Computed values

Within r²SCAN, Fe2ZrP2 in I4/mmm is found to have a unscreened plasma energy of free electrons of 3.65 eV, a least unscreened plasma energy over polarisations of 3.47 eV, a lowest plasmon of 22.15 eV, a sunlight absorbed by an opaque piece of 47 %, a daylight through a 10 nm film of 30 % and a width of hyperbolic range of 0.00 eV.
Sn7Mn8La21C12 in Fm-3m was studied in r²SCAN, where its bulk modulus equals 62 GPa.
Within r²SCAN, Rh2SrSb2 in C2/m is found to have a plasma frequency of 3.74 eV, a rms Fermi velocity of 5.77 ×10⁵ m/s, a resistivity times mean free path of 21.3 ×10⁻¹⁶ Ω m², a lowest plasma frequency of 3.21 eV, a highest plasma frequency of 4.11 eV and a resistivity times mean free path along best axis of 19.0 ×10⁻¹⁶ Ω m².
Within r²SCAN, PtPdRuNb in Pmmm is found to have an absorption of a small sphere in water (400 to 700 nm) of 7.7 μm²/μm³ and an absorption of a small sphere in water (700 to 1350 nm) of 2.4 μm²/μm³.
Sn4InAu3Ba2 in P-4m2 was studied in r²SCAN, where its states at the Fermi level equals 0.35 per eV per atom.
Within r²SCAN, the 193Ir Mössbauer effect in SnIrBa in P2_1/c is found to have an isomer shift against Ir metal (Ir) of 0.29 mm/s.
GaRb2Te3O12 in R-3m was studied in r²SCAN, where its magnetisation equals 0.045 T and its spin polarisation at Fermi level equals -100 %.
Within r²SCAN+rVV10, C2H3CuO2 in P2_1/m is found to have a nearest neighbours (H–C) of 1.09 Å, a nearest neighbours (C–O) of 1.26 Å and a nearest neighbours (Cu–O) of 1.87 Å.
Sc2YTe in Cmcm was studied in r²SCAN+rVV10, where its nearest neighbours (Sc–Te) equals 2.94 Å and its nearest neighbours (Y–Te) equals 3.14 Å.
Within r²SCAN, Al2Ga3Ag in C2/m is found to have a mean Bader basin volume (Ag) of 19.1 Å³, a mean Bader basin volume (Ga) of 18.4 Å³ and a mean Bader basin volume (Al) of 15.1 Å³.
Within r²SCAN, tantalum phosphide (TaP) in P-6m2 (remark: metallic, and in good metals electrons carry most of the heat) is found to have a bulk over shear modulus of 1.60, a longitudinal sound speed of 5.90 km/s, a transverse sound speed of 3.45 km/s, a mean sound speed of 3.82 km/s, a Debye temperature of 454 K and a minimum lattice thermal conductivity of 1.1 W/(m K).
Within r²SCAN+rVV10 shifted to the HSE06 gap, SnAl4Se7 in Pc is found to have a refractive index at long wavelengths of 2.44, an electronic permittivity of 5.96, a refractive index at 589 nm of 2.59, a birefringence at long wavelengths of 0.069, a birefringence at 589 nm of 0.104 and a Abbe number of 12.
InZrSe2 in C2/m was studied in r²SCAN+rVV10, where its mean Bader charge (In) equals 0.38 e, its mean Bader charge (Zr) equals 1.89 e and its mean Bader charge (Se) equals -1.14 e.
Within r²SCAN+rVV10, YLi2Cl5 in Cmcm is found to have a mean Bader basin volume (Li) of 3.8 Å³, a mean Bader basin volume (Y) of 14.2 Å³ and a mean Bader basin volume (Cl) of 33.6 Å³.
Within r²SCAN+rVV10, the 99Ru Mössbauer effect in Ta3RuS8 in Imm2 is found to have an isomer shift against Ru metal (Ru) of -0.45 mm/s, a quadrupole coupling (Ru) of -0.21 mm/s, a field gradient Vzz (Ru) of -2.68 ×10²¹ V/m² and a field gradient's asymmetry (Ru) of 0.56.
Sc2AgC in R-3m was studied in r²SCAN, where its magnetic moment equals 0.25 μB/atom.
Within r²SCAN, Zn2MgLaSi2 in P-3m1 is found to have an interband ε2 (3 eV) of 23 and an interband ε2 (5 eV) of 8.3.
Be22Tc in Fd-3m was studied in r²SCAN, where its elastic constant (C11) equals 338 GPa, its elastic constant (C12) equals 36.6 GPa and its elastic constant (C44) equals 167 GPa.
Ni8Mg2YLa in R3m was studied in r²SCAN, where its elastic constant (C11) equals 205 GPa, its elastic constant (C12) equals 89.3 GPa, its elastic constant (C13) equals 83.4 GPa, its elastic constant (C33) equals 205 GPa, its elastic constant (C44) equals 50.9 GPa and its elastic constant (C14) equals -9.6 GPa.
Within r²SCAN+U shifted to the HSE06 gap, TiMnSr2O6 in P4/mmm is found to have a calculated onset above band gap of 0.45 eV, an onset of direct absorption at 10 per μm of 2.66 eV, a direct absorption at 589 nm of 0.079 per μm and an efficiency of an ideal solar cell 0.5 μm thick by direct absorption of 14.1 %.
zirconyl sulfate (ZrO(SO4)) in Pnma was studied in r²SCAN, where its electron effective mass equals 1.30 m_e.
Rh6Ga2B in Fm-3m was studied in r²SCAN, where its states at the Fermi level equals 0.66 per eV per atom.
Within r²SCAN, Rh2Hf2Sc in Cmcm is found to have a width of hyperbolic range of 0.00 eV and a mean interband ε2 from 800 to 2500 nm of 46.
Al3CoSc3Si2 in P-62m was studied in r²SCAN, where its mean Bader basin volume (Sc) equals 11.2 Å³, its mean Bader basin volume (Co) equals 27.4 Å³, its mean Bader basin volume (Al) equals 9.8 Å³ and its mean Bader basin volume (Si) equals 28.6 Å³.
Rh3YSi2 in P6/mmm was studied in r²SCAN, where its unscreened plasma energy of free electrons equals 5.03 eV, its least unscreened plasma energy over polarisations equals 2.86 eV, its lowest plasmon equals 19.00 eV, its sunlight absorbed by an opaque piece equals 38 %, its daylight through a 10 nm film equals 27 % and its width of hyperbolic range equals 0.00 eV.
Within r²SCAN+rVV10, CeTbSe2S in Cmcm is found to have a net moment without the 4f moments of Tb of 1 μB per formula unit and a magnetisation without the 4f moments of Tb of 0.090 T.
Within r²SCAN, Zr2HfSi2 in P4/mbm is found to have an interband ε2 (0.5 eV) of 55, an interband ε2 (0.75 eV) of 40, an interband ε2 (1 eV) of 24, an interband ε2 (1.25 eV) of 19, an interband ε2 (1.5 eV) of 19 and an interband ε2 (2 eV) of 19.
Cu3P2S8 in P-3m1 was studied in HSE, where its calculated least direct gap equals 2.05 eV.
Within r²SCAN+rVV10, Ba4N2ICl in R-3m is found to have a volume of 29.2 Å³/atom.
Co2Mg3Tb4 in P2/m was studied in r²SCAN, where its largest spin moment within a sphere without 4f moments equals 1.23 μB.
Cd2MgS3 in Cmc2_1 was studied in r²SCAN, where its electron mass (along c) equals 0.22 m_e, its electron mass (along b) equals 0.23 m_e and its electron mass (along a) equals 0.24 m_e.
Within r²SCAN+rVV10, Bi3Ca7N2 in Cmmm is found to have a states at the Fermi level per eV per atom of its element (Ca 3d) of 0.14, a states at the Fermi level per eV per atom of its element (Bi 6s) of 0.036, a states at the Fermi level per eV per atom of its element (Bi 6p) of 0.85 and a states at the Fermi level per eV per atom of its element (N 2p) of 0.17.